Ba₂InGe₂ [P4/mbm, no. 127]
functional: r²SCAN
Re εr at 633 nm wavelength: -2.0
Im(ε) at 633 nm: 20

BAsO₃ [P2₁/c, no. 14]
functional: r2SCAN+rVV10 shifted to the HSE06 gap
absorption threshold for vertical transitions at α = 1 μm⁻¹: 6.16 eV
calculated blueshift of the absorption onset from the bandgap: 0.59 eV
absorption threshold for vertical transitions at α = 10 μm⁻¹: 6.34 eV
direct absorption coefficient at 589 nm: 0.00 per μm
ideal PCE at 0.5 μm absorber thickness (direct transitions only): 0.0 %